According to DFT-r2SCAN, a neutral vacant Al site (Vac_Al) in CrPt2Al (P4/mmm) (32-site supercell) has a density of states within about 0.4 eV of the Fermi energy of 0.514 states/eV per atom, a spin polarization around the Fermi energy of 44.26 %, a total magnetization of the cell of 31.38 μB and a highest spin magnetic moment among all atomic sites of 3.541 μB.